Crystal & Symmetry & Case & Theory & Remark & Result \\
\hline
ordered In0.5Ga0.5S & P4/mmm & - & LDA & doubtful & avg. Fermi velocity v_F 8.544 10⁵ m/s \\
Be2 Mg1 P2 & P-3m1 & -0.8% axial strain in the [11-20] direction & LDA & - & volume 13.7 Å^3/atom \\